Computed values

Calculations on the Cu3Au-type Ni3Pt (110) surface (outermost layer a half-occupied layer of Ni, subsurface NiPt) with r²SCAN yield a tensile surface stress averaged over directions of 2.0 N/m.

With r2SCAN+rVV10, we obtain for the (110) surface of PBr7 (Pnma) (ending in Br over half a plane of Br, Br, P, half a plane of Br, 2 Br and Br) a tensile surface stress averaged over directions of 0.2 N/m.